Simulation summary

r2SCAN+rVV10 gives 4H-SiC(000-1)–H (one H per topmost C) after I substitution at 12.2 sites per nm² (simulation cell with a 0.98 nm² cross-section parallel to the surface) (remark: a rebuilt layer, which a real surface needn't reach; on the hexagonally stacked one of this polytype's two terraces) a q_Si from Bader analysis before modification, averaged over surface Si that will bond to 1 added I of 2.91 e, an average initial length of the Si–C back bonds left unbroken by the modification, for surface Si atoms that bond to 1 added I of 1.878 angstrom and a mean Si–C back-bond length after modification, intact back bonds of surface Si bonded to 1 added I of 1.832 angstrom. r2SCAN on HSE06 geometries gives a vanadium-for-Ti substitution in anatase TiO2 in I41/amd (charge -1, spin 1, about C2v symmetry, nucleus: Ti with 6 O at 1.88 to 1.99 Å, 3.75 Å from the atom with the most spin, mean of 2 alike) (remark: hardly checked against measurements for such a metal; in a test radical the isotropic part was over 25% off the all-electron value) an A_iso(⁴⁷Ti) of 0.81 MHz and a dipolar hyperfine constant T for ⁴⁷Ti (A∥ = a_iso + 2T) of 0.28 MHz.